Calculated properties

With PET-MAD corrected by r2SCAN, by classical dynamics, we obtain for potassium lead bismuth fluoride (KPbBiF6) in P-6 (remark: an upper limit) a log₁₀ D*_F (800 K, perfect crystal, MD with DFT-corrected potential, value or upper limit) of -7.48 cm²/s and a log₁₀ σ_F (ionic, 800 K, perfect crystal, value or upper limit) of -2.51 log₁₀ of S/cm. Calculations on Pb2CdF6 in Immm (element: F, temperature: 800, vacancies: 0) with PET-MAD corrected by r2SCAN, by classical dynamics yield a log₁₀ D*_F (800 K, perfect crystal, MD with DFT-corrected potential, value or upper limit) of -4.91 cm²/s, a log₁₀ σ_F (ionic, 800 K, perfect crystal, value or upper limit) of 0.30 log₁₀ of S/cm and an activation energy of fluorine self-diffusion in the defect-free crystal from molecular dynamics with a DFT-corrected interatomic potential of 0.28 eV. With PET-MAD corrected by r2SCAN, by classical dynamics, we obtain for potassium strontium bismuth fluoride (KSrBiF6) in Cmcm (element: F, temperature: 800, vacancies: 0) a log₁₀ D*_F (800 K, perfect crystal, MD with DFT-corrected potential, value or upper limit) of -5.24 cm²/s, a log₁₀ σ_F (ionic, 800 K, perfect crystal, value or upper limit) of -0.14 log₁₀ of S/cm and an activation energy of fluorine self-diffusion in the defect-free crystal from molecular dynamics with a DFT-corrected interatomic potential of 0.34 eV. With PET-MAD corrected by r2SCAN, by classical dynamics, we obtain for potassium bismuth fluoride (KBiF4) in I4_1/amd (element: F, temperature: 800, vacancies: 0) a log₁₀ D*_F (800 K, perfect crystal, MD with DFT-corrected potential, value or upper limit) of -4.78 cm²/s, a log₁₀ σ_F (ionic, 800 K, perfect crystal, value or upper limit) of 0.42 log₁₀ of S/cm and an activation energy of fluorine self-diffusion in the defect-free crystal from molecular dynamics with a DFT-corrected interatomic potential of 0.21 eV. Calculations on lead bismuth fluoride (Pb2BiF7) in Cm (element: F, temperature: 800, vacancies: 0) with PET-MAD corrected by r2SCAN, by classical dynamics yield a log₁₀ D*_F (800 K, perfect crystal, MD with DFT-corrected potential, value or upper limit) of -4.88 cm²/s, a log₁₀ σ_F (ionic, 800 K, perfect crystal, value or upper limit) of 0.43 log₁₀ of S/cm and an activation energy of fluorine self-diffusion in the defect-free crystal from molecular dynamics with a DFT-corrected interatomic potential of 0.27 eV. Calculations on potassium thallium fluoride (KTlF4) in P4/mmm (element: F, temperature: 800, vacancies: 0) with PET-MAD corrected by r2SCAN, by classical dynamics yield a log₁₀ D*_F (800 K, perfect crystal, MD with DFT-corrected potential, value or upper limit) of -5.11 cm²/s, a log₁₀ σ_F (ionic, 800 K, perfect crystal, value or upper limit) of -0.10 log₁₀ of S/cm and an activation energy of fluorine self-diffusion in the defect-free crystal from molecular dynamics with a DFT-corrected interatomic potential of 0.20 eV. Calculations on lead zinc fluoride (Pb8Zn3F22) in P1 (element: F, temperature: 800, vacancies: 0) with PET-MAD corrected by r2SCAN, by classical dynamics yield a log₁₀ D*_F (800 K, perfect crystal, MD with DFT-corrected potential, value or upper limit) of -6.11 cm²/s, a log₁₀ σ_F (ionic, 800 K, perfect crystal, value or upper limit) of -0.80 log₁₀ of S/cm and an activation energy of fluorine self-diffusion in the defect-free crystal from molecular dynamics with a DFT-corrected interatomic potential of 0.65 eV. With PET-MAD corrected by r2SCAN, by classical dynamics, we obtain for CsBa3Pb2F11 in Cm (element: F, temperature: 800, vacancies: 0) a log₁₀ D*_F (800 K, perfect crystal, MD with DFT-corrected potential, value or upper limit) of -5.09 cm²/s, a log₁₀ σ_F (ionic, 800 K, perfect crystal, value or upper limit) of -0.17 log₁₀ of S/cm and an activation energy of fluorine self-diffusion in the defect-free crystal from molecular dynamics with a DFT-corrected interatomic potential of 0.36 eV. With PET-MAD corrected by r2SCAN, by classical dynamics, we obtain for cesium lithium aluminum fluoride (Cs2LiAl3F12) in R-3m (remark: an upper limit) a log₁₀ D*_F (800 K, perfect crystal, MD with DFT-corrected potential, value or upper limit) of -8.36 cm²/s and a log₁₀ σ_F (ionic, 800 K, perfect crystal, value or upper limit) of -3.32 log₁₀ of S/cm. Calculations on lead mercury fluoride (Pb2HgF6) in Immm (element: F, temperature: 800, vacancies: 0) with PET-MAD corrected by r2SCAN, by classical dynamics yield a log₁₀ D*_F (800 K, perfect crystal, MD with DFT-corrected potential, value or upper limit) of -4.73 cm²/s, a log₁₀ σ_F (ionic, 800 K, perfect crystal, value or upper limit) of 0.46 log₁₀ of S/cm and an activation energy of fluorine self-diffusion in the defect-free crystal from molecular dynamics with a DFT-corrected interatomic potential of 0.24 eV.